| formula | symmetry | system | theory | remark | result |
|---|---|---|---|---|---|
| amorphous InGaZnO4 | - | O atom (bonded to 2 Ga and 1 Zn; 3.43 Å from the defect) at interstitial H (charge +1; as a hydroxyl; nearest metals Ga at 2.5 Å, Zn at 2.5 Å, Zn at 2.7 Å, Ga at 2.7 Å and Ga at 2.8 Å) | HSE06 on r2SCAN geometries | such values missed their lab check; a learned potential made the glass; includes a lasting rearrangement of the glass | quadrupole coupling C_Q of ¹⁷O 5.08 MHz |
| otherwise hydrogen-covered silicon (110) face | - | band of the Si-H stretch of SiH bonded to three Si (2 modes per cell) at the reacting site before the step SiH2Cl2(g) → SiH2Cl* + Cl* (at two bonded surface atoms (bare Ge and bare Ge)), A_cell = 1.3 nm² | PBEsol | - | harmonic wavenumber (intensity-weighted mean) 2078 cm-1 |
| the gas-phase dissociative electron attachment e⁻ + CoBr(CO)3 → Co(CO)3⁻ + Br | - | - | PBE0-D3(BJ)//ωB97X-D3(BJ) | not checked against measurements; the double hybrid and the other functionals disagree; a ground state's spin is unsure | thermochemical threshold energy at 0 K 1.44 eV |
| lone Mo adatom on an Ga-doped Mo(110) surface (1/4 of top-layer sites substituted) | - | - | r2SCAN+rVV10 | the added element's arrangement is assumed | energy change on exchange with a surface atom -0.983 eV |
| M-phase (P21/c) ZrO2 (111) film with 5 layers of metal ions and vacuum on both sides | - | 1 O adsorbed as peroxide per 49 Å² cell on each surface | r2SCAN+rVV10 | not checked against measurements | effective coordination number in cation layer 1 (counted from the surface, mean of both faces) 6.0; effective coordination number in cation layer 2 (counted from the surface, mean of both faces) 6.7; effective coordination number in cation layer 3 (counted from the surface, mean of both faces) 6.7 |
| Ru | P63/mmc | Cl atom adsorption on the (0001) surface, unreconstructed, with the A step (close-packed, with a square microfacet), on the vicinal (01-19) surface with terraces 10.5 Å wide on average, between A and B steps in turn, one Cl per 8.1 Å of step, with Cl at the step, in an fcc hollow, bonded to 1 Ru of the step's foot and 2 Ru of the terrace | PBEsol | not checked against measurements; on a coarse k-mesh; may be a saddle | energy above its best site at the step 0.46 eV |
| InAs | F-43m | Na interstitial at the (111) ISF, charge q = +1, vs. its ground-state bulk site on the polar fault's lower-energy side | PBEsol on rescaled r2SCAN geometries (VASP) | not checked against measurements; uncertain by about 0.005 eV from the potential step across the fault | site energy (1.7 Å from the fault's middle towards the cation face, beside 3 As and 3 In) -0.275 eV |
| 4H-SiC (P63mc) with In on 2.08% of the Si sites (1.0×10²¹ cm⁻³) | - | periodic array of neutral dopants, site beside 4 C (hexagonal), at the undoped r2SCAN lattice, site symmetry 3m, no spin-orbit coupling | TASK on r2SCAN geometries | the same calculation in HSE06 missed its lab check; another form is close in energy, and other methods may prefer it | theoretical change in the band gap on doping (between the host-like band edges) -0.041 eV |
| TiN(111) terminated by a full O overlayer where the next N plane would sit, with one H per three O | - | reaction O-H* + AlMe3 → O-AlMe2* + CH4 (AlMe3 = trimethylaluminium), slab cell with a surface area of 0.93 nm² | r2SCAN+rVV10 | - | H-C distance at the transition state (a bond that the reaction forms) 1.41 Å; Al-O distance at the transition state (a bond that the reaction forms) 1.85 Å; O-H distance at the transition state (a bond that the reaction breaks) 1.19 Å; Al-C distance at the transition state (a bond that the reaction breaks) 2.13 Å; lower bound on the transition state's imaginary frequency 931 cm-1; zero-point correction to the transition-state energy (relative to the separated reactants) -0.02 eV |
| Sn2/Ta(110) | - | lowest-energy structure found, unreacted with the surface | PBEsol | the same calculation in r2SCAN+rVV10 missed its lab check | binding energy per atom against isolated adatoms (positive if bound) 0.19 eV; energy to detach one atom as an isolated adatom 0.38 eV |
| interstitial H in non-crystalline In-Zn oxide of metal ratio In:Zn = 1:5 | - | per-site values, averaged | HSE06 (relaxed in HSE06) + transition-state theory with r2SCAN prefactors | a learned potential made the glass; not checked against measurements; only 9 of 24 sites gave a value; a larger cell would probably lower r2SCAN's barrier at most sites | log10 of the lowest-barrier hop's rate per second (charge -1, from H on metal to a hydroxyl, at 100 °C) -0.8; log10 of the lowest-barrier hop's rate per second (charge -1, from H on metal to a hydroxyl, at 250 °C) 3.1; log10 of the lowest-barrier hop's rate per second (charge -1, from H on metal to a hydroxyl, at 400 °C) 5.4 |
| amorphous-phase Ga2O3 | - | nearest metal to an H on metal at an O vacancy holding two H (charge +2) | r2SCAN | such values missed their lab check; a learned potential made the glass | size of the quadrupole coupling C_Q of ⁷¹Ga (mean over 4 sites where that is Ga) 17.0 MHz; size of the quadrupole coupling C_Q of ⁷¹Ga (lowest of 4 sites where that is Ga) 11.5 MHz; size of the quadrupole coupling C_Q of ⁷¹Ga (highest of 4 sites where that is Ga) 27.8 MHz; scatter (1σ) of the size of the quadrupole coupling C_Q of ⁷¹Ga (over 4 sites where that is Ga) 7.3 MHz |